DFT results

Within RPBE, BrNaO3 (P2_13) is found to have a longitudinal speed of sound of 3.33 km/s, a transverse speed of sound of 1.95 km/s and a Debye temperature of 247 K. When it is measured, the longitudinal speed of sound is 4 km/s (298 K), the transverse speed of sound is 2.235 km/s (cubic, single crystal, 298 K, Hill average of single-crystal constants, adiabatic, ultrasonic pulse) and the Debye temperature is 300 K (300 K, from elastic constants, Hill average from single-crystal elastic constants, ultrasonic pulse).